First-principles data

Compound & Functional & Remark & Result \\
\hline
I4/mmm Bi$_{2}$O$_{2}$Se(101)/P6$_{3}$/mmc CuScO$_{2}$(10$\bar{1}$0) interface & r²SCAN+rVV10 with HSE06 band edges & - & CBO (Bi$_{2}$O$_{2}$Se relative to CuScO$_{2}$) -2.22 eV \\
I-42d MgSiAs2(001) on Fd-3m Ge(100), fit 2 & r²SCAN+rVV10 & this method missed its lab check & CBO (MgSiAs$_{2}$ relative to Ge) 0.12 eV \\